crystal, space group, theory, result
monoclinic zinc pyroarsenate (Zn₂As₂O₇), C2/c, DFT (r2SCAN), size of the As NMR quadrupolar coupling C_Q 95.4 MHz; highest pure quadrupole resonance frequency of arsenic 48.6 MHz
tetragonal CaTiIr₂Al, I-4m2, DFT (r2SCAN), size of the Ti NMR quadrupolar coupling C_Q 11.6 MHz; highest pure quadrupole resonance frequency of titanium 2.50 MHz; V_zz(Al) 0.75 ×10²¹ V/m²; EFG asymmetry parameter η at the Al site 0.00; size of the Al NMR quadrupolar coupling C_Q 2.65 MHz; highest pure quadrupole resonance frequency of aluminum 0.794 MHz
tetragonal Ca₂Pt₄Zn₃Ge, P-4m2, DFT (r2SCAN), size of the Ge NMR quadrupolar coupling C_Q 6.26 MHz; highest pure quadrupole resonance frequency of germanium 1.04 MHz
orthorhombic RbMnPaS₃, Cmcm, r2SCAN+rVV10, size of the Mn NMR quadrupolar coupling C_Q 46.0 MHz; highest pure quadrupole resonance frequency of manganese 12.6 MHz
tetragonal BaPdPtSn₂, P4/nmm, DFT (r2SCAN), size of the Pd NMR quadrupolar coupling C_Q 121 MHz; highest pure quadrupole resonance frequency of palladium 36.2 MHz
monoclinic KSrTaSe₄, P2₁/m, r2SCAN+rVV10, size of the Sr NMR quadrupolar coupling C_Q 27.7 MHz; highest pure quadrupole resonance frequency of strontium 4.52 MHz; V_zz(Ta) -8.56 ×10²¹ V/m²; EFG asymmetry parameter η at the Ta site 0.87; size of the Ta NMR quadrupolar coupling C_Q 656 MHz; highest pure quadrupole resonance frequency of tantalum 129 MHz
orthorhombic AlCrO₄, Cmmm, r2SCAN+U, size of the Cr NMR quadrupolar coupling C_Q 11.8 MHz; highest pure quadrupole resonance frequency of chromium 6.15 MHz
NaVTe2, C2/m, r2SCAN+rVV10, size of the V NMR quadrupolar coupling C_Q 7.06 MHz; highest pure quadrupole resonance frequency of vanadium 1.40 MHz; V_zz(Te) 12.0 ×10²¹ V/m²; EFG asymmetry parameter η at the Te site 0.82
monoclinic KHTeOF₄, P2₁, DFT (r2SCAN), size of the H NMR quadrupolar coupling C_Q 0.241 MHz; highest pure quadrupole resonance frequency of hydrogen 0.187 MHz; V_zz(Te) -57.7 ×10²¹ V/m²; EFG asymmetry parameter η at the Te site 0.06; V_zz(O) -13.1 ×10²¹ V/m²; EFG asymmetry parameter η at the O site 0.92
tetragonal SrPt₄Ga₂, P4₂/mnm, DFT (r2SCAN), size of the Ga NMR quadrupolar coupling C_Q 36.2 MHz; highest pure quadrupole resonance frequency of gallium 18.1 MHz
hexagonal GdZnGa, P6₃/mmc, DFT (r2SCAN), size of the Zn NMR quadrupolar coupling C_Q 19.9 MHz; highest pure quadrupole resonance frequency of zinc 5.97 MHz; V_zz(Ga) 5.21 ×10²¹ V/m²; EFG asymmetry parameter η at the Ga site 0.00; size of the Ga NMR quadrupolar coupling C_Q 21.5 MHz; highest pure quadrupole resonance frequency of gallium 10.8 MHz
Mo2NiRh9, P-1, DFT (r2SCAN), size of the Ni NMR quadrupolar coupling C_Q 7.74 MHz; highest pure quadrupole resonance frequency of nickel 4.17 MHz
hexagonal LaPdZn₃, P6₃/mmc, DFT (r2SCAN), size of the Pd NMR quadrupolar coupling C_Q 55.3 MHz; highest pure quadrupole resonance frequency of palladium 16.6 MHz; V_zz(Zn) -4.82 ×10²¹ V/m²; EFG asymmetry parameter η at the Zn site 0.27; size of the Zn NMR quadrupolar coupling C_Q 14.2 MHz; highest pure quadrupole resonance frequency of zinc 4.20 MHz
orthorhombic RbBeScSe₃, Cmcm, r2SCAN+rVV10, size of the Be NMR quadrupolar coupling C_Q 0.340 MHz; highest pure quadrupole resonance frequency of beryllium 0.179 MHz; V_zz(Sc) 1.77 ×10²¹ V/m²; EFG asymmetry parameter η at the Sc site 0.24; size of the Sc NMR quadrupolar coupling C_Q 9.43 MHz; highest pure quadrupole resonance frequency of scandium 2.01 MHz
orthorhombic Sc₄CuGaO, Cmcm, DFT (r2SCAN), size of the Ga NMR quadrupolar coupling C_Q 4.03 MHz; highest pure quadrupole resonance frequency of gallium 2.04 MHz; V_zz(O) 2.69 ×10²¹ V/m²; EFG asymmetry parameter η at the O site 0.03; size of the O NMR quadrupolar coupling C_Q 1.66 MHz; highest pure quadrupole resonance frequency of oxygen 0.499 MHz
Ba2NbVO6, I4/mmm, r2SCAN+U, size of the Nb NMR quadrupolar coupling C_Q 26.7 MHz; highest pure quadrupole resonance frequency of niobium 4.45 MHz; V_zz(V) -7.46 ×10²¹ V/m²; EFG asymmetry parameter η at the V site 0.00; size of the V NMR quadrupolar coupling C_Q 9.38 MHz; highest pure quadrupole resonance frequency of vanadium 2.01 MHz
Zr2TiAg2, Cmmm, DFT (r2SCAN), size of the Ti NMR quadrupolar coupling C_Q 2.24 MHz; highest pure quadrupole resonance frequency of titanium 0.461 MHz; V_zz(Ag) 1.35 ×10²¹ V/m²; EFG asymmetry parameter η at the Ag site 0.35
trigonal InGaHfCl₆, P312, r2SCAN+rVV10, size of the Ga NMR quadrupolar coupling C_Q 4.29 MHz; highest pure quadrupole resonance frequency of gallium 2.14 MHz; V_zz(Hf) 0.63 ×10²¹ V/m²; EFG asymmetry parameter η at the Hf site 0.00; size of the Hf NMR quadrupolar coupling C_Q 51.7 MHz; highest pure quadrupole resonance frequency of hafnium 11.1 MHz
tetragonal BaCa₄Au₄, P4₂/n, DFT (r2SCAN), size of the Ca NMR quadrupolar coupling C_Q 1.62 MHz; highest pure quadrupole resonance frequency of calcium 0.325 MHz
orthorhombic Li₂CrO₂, Immm, r2SCAN+U, size of the Cr NMR quadrupolar coupling C_Q 31.0 MHz; highest pure quadrupole resonance frequency of chromium 15.5 MHz; V_zz(O) -1.44 ×10²¹ V/m²; EFG asymmetry parameter η at the O site 0.59; size of the O NMR quadrupolar coupling C_Q 0.889 MHz; highest pure quadrupole resonance frequency of oxygen 0.252 MHz
tetragonal Sc₂MgCu₂Au₂Al, P-4m2, DFT (r2SCAN), size of the Cu NMR quadrupolar coupling C_Q 5.84 MHz; highest pure quadrupole resonance frequency of copper 3.21 MHz; V_zz(Al) 0.65 ×10²¹ V/m²; EFG asymmetry parameter η at the Al site 0.00; size of the Al NMR quadrupolar coupling C_Q 2.30 MHz; highest pure quadrupole resonance frequency of aluminum 0.689 MHz
MgPt4Ga2Al, R-3m, DFT (r2SCAN), size of the Ga NMR quadrupolar coupling C_Q 31.1 MHz; highest pure quadrupole resonance frequency of gallium 15.5 MHz; V_zz(Al) -1.50 ×10²¹ V/m²; EFG asymmetry parameter η at the Al site 0.00; size of the Al NMR quadrupolar coupling C_Q 5.30 MHz; highest pure quadrupole resonance frequency of aluminum 1.59 MHz
monoclinic Sc₄Bi₂SbAs, P2/m, r2SCAN+rVV10, size of the As NMR quadrupolar coupling C_Q 3.93 MHz; highest pure quadrupole resonance frequency of arsenic 2.14 MHz
tetragonal MnAu₄In, P4/mmm, DFT (r2SCAN), size of the In NMR quadrupolar coupling C_Q 87.1 MHz; highest pure quadrupole resonance frequency of indium 14.5 MHz